1. single gas-phase pair of neutral Te and Ir atoms, lowest-energy state found, with respect to the isolated atoms: scalar-relativistic ωB97M-V (remark: not checked against measurements; lacks spin-orbit coupling, which matters here) interaction energy (2 Å apart) -0.636 eV, interaction energy (2.2 Å apart) -2.780 eV
2. single gas-phase pair of neutral Se and Ba atoms, lowest-energy state found, with respect to the isolated atoms: scalar-relativistic CCSD(T) (remark: not checked against measurements) interaction energy (0.7 Å apart) 926.4 eV, interaction energy (0.8 Å apart) 561.4 eV, interaction energy (0.9 Å apart) 354.0 eV, interaction energy (1 Å apart) 233.5 eV, interaction energy (1.1 Å apart) 158.6 eV, interaction energy (1.2 Å apart) 109.2 eV
3. single gas-phase pair of neutral C and Y atoms, lowest-energy state found, with respect to the isolated atoms: scalar-relativistic LDA (remark: not checked against measurements) interaction energy (0.4 Å apart) 963.3 eV, interaction energy (0.45 Å apart) 696.7 eV, interaction energy (0.5 Å apart) 516.7 eV, interaction energy (0.6 Å apart) 300.8 eV, interaction energy (0.7 Å apart) 180.4 eV, interaction energy (0.8 Å apart) 106.8 eV
4. single gas-phase pair of neutral Na and K atoms, lowest-energy state found, with respect to the isolated atoms: scalar-relativistic LDA (remark: not checked against measurements) interaction energy (0.4 Å apart) 999.1 eV, interaction energy (0.45 Å apart) 745.2 eV, interaction energy (0.5 Å apart) 550.0 eV, interaction energy (0.6 Å apart) 309.9 eV, interaction energy (0.7 Å apart) 187.4 eV, interaction energy (0.8 Å apart) 121.1 eV
5. single gas-phase pair of neutral Ca and Pd atoms, lowest-energy state found, with respect to the isolated atoms: scalar-relativistic Hartree-Fock (remark: not checked against measurements) interaction energy (1.2 Å apart) 48.93 eV, interaction energy (1.3 Å apart) 31.59 eV, interaction energy (1.4 Å apart) 20.21 eV, interaction energy (1.5 Å apart) 12.84 eV, interaction energy (1.6 Å apart) 8.120 eV, interaction energy (1.8 Å apart) 3.162 eV
6. single gas-phase pair of neutral Cu and I atoms, lowest-energy state found, with respect to the isolated atoms: scalar-relativistic r²SCAN (remark: not checked against measurements) interaction energy (1.3 Å apart) 37.28 eV, interaction energy (1.4 Å apart) 22.76 eV, interaction energy (1.5 Å apart) 13.34 eV, interaction energy (1.6 Å apart) 7.175 eV, interaction energy (1.8 Å apart) 0.512 eV, interaction energy (2 Å apart) -2.177 eV
7. single gas-phase pair of neutral Ti and Ba atoms, lowest-energy state found, with respect to the isolated atoms: scalar-relativistic MP2 (remark: not checked against measurements) interaction energy (0.9 Å apart) 266.4 eV, interaction energy (1 Å apart) 176.7 eV, interaction energy (1.1 Å apart) 116.0 eV, interaction energy (1.2 Å apart) 78.22 eV, interaction energy (1.3 Å apart) 52.39 eV, interaction energy (1.8 Å apart) 6.731 eV
8. single gas-phase pair of neutral In and W atoms, lowest-energy state found, with respect to the isolated atoms: scalar-relativistic PBE0 (remark: not checked against measurements) interaction energy (0.4 Å apart) 8042.4 eV, interaction energy (0.45 Å apart) 5546.3 eV, interaction energy (0.5 Å apart) 3936.5 eV, interaction energy (0.6 Å apart) 2138.9 eV, interaction energy (0.7 Å apart) 1224.9 eV, interaction energy (0.8 Å apart) 718.1 eV
9. an isolated pair of neutral He and Tc atoms, lowest electronic state found, relative to the separate atoms: scalar-relativistic ωB97M-V (remark: not checked against measurements) interaction energy (0.7 Å apart) 69.86 eV, interaction energy (0.8 Å apart) 43.02 eV, interaction energy (0.9 Å apart) 26.97 eV, interaction energy (1 Å apart) 16.97 eV, interaction energy (1.1 Å apart) 10.67 eV, interaction energy (1.2 Å apart) 6.750 eV
10. single gas-phase pair of neutral Cr and Pt atoms, lowest-energy state found, with respect to the isolated atoms: scalar-relativistic LDA (remark: not checked against measurements; lacks spin-orbit coupling, which matters here) interaction energy (1.6 Å apart) 2.732 eV, interaction energy (1.8 Å apart) -2.280 eV, interaction energy (2 Å apart) -3.861 eV
11. single gas-phase pair of neutral B and K atoms, lowest-energy state found, with respect to the isolated atoms: scalar-relativistic ωB97M-V (remark: not checked against measurements) interaction energy (0.07 Å apart) 12163.4 eV, interaction energy (0.1 Å apart) 7206.5 eV, interaction energy (0.125 Å apart) 5080.1 eV, interaction energy (0.15 Å apart) 3773.1 eV, interaction energy (0.2 Å apart) 2289.8 eV, interaction energy (0.25 Å apart) 1481.6 eV
12. single gas-phase pair of neutral Ga and Pb atoms, lowest-energy state found, with respect to the isolated atoms: scalar-relativistic r²SCAN (remark: not checked against measurements) interaction energy (0.8 Å apart) 554.6 eV, interaction energy (0.9 Å apart) 342.8 eV, interaction energy (1 Å apart) 213.8 eV
13. an isolated pair of neutral Al and Co atoms, lowest electronic state found, relative to the separate atoms: scalar-relativistic MP2 (remark: not checked against measurements; less sure, as one determinant describes the pair poorly; far from CCSD(T), as second order isn't enough) interaction energy (1.8 Å apart) -4.132 eV
14. an isolated pair of neutral Ga and Ge atoms, lowest electronic state found, relative to the separate atoms: scalar-relativistic Hartree-Fock (remark: not checked against measurements) interaction energy (0.25 Å apart) 10113.1 eV, interaction energy (0.3 Å apart) 6678.0 eV, interaction energy (0.35 Å apart) 4405.3 eV, interaction energy (0.4 Å apart) 3006.2 eV, interaction energy (0.45 Å apart) 2140.3 eV, interaction energy (0.5 Å apart) 1572.6 eV
15. single gas-phase pair of neutral Zn and Os atoms, lowest-energy state found, with respect to the isolated atoms: scalar-relativistic Hartree-Fock (remark: not checked against measurements; lacks spin-orbit coupling, which matters here) interaction energy (1.6 Å apart) 13.95 eV, interaction energy (1.8 Å apart) 6.087 eV, interaction energy (2 Å apart) 2.571 eV, interaction energy (2.2 Å apart) 1.086 eV, interaction energy (2.4 Å apart) 0.558 eV
16. single gas-phase pair of neutral N and Cs atoms, lowest-energy state found, with respect to the isolated atoms: scalar-relativistic ωB97M-V (remark: not checked against measurements) interaction energy (1.8 Å apart) 0.611 eV, interaction energy (2 Å apart) -0.197 eV, interaction energy (2.2 Å apart) -1.028 eV